First-principles data

crystal	symmetry	method	result
ScInSeBr2(101) surface	Pnma	band alignment in G0W0 (on r2SCAN's bands)	ionization energy (G0W0) 6.95 eV; one-shot GW electron affinity at the most stable facet 4.11 eV
Pt7AuO16	C2/m	HSE06 hybrid DFT	formation energy per atom -0.35 eV atom⁻¹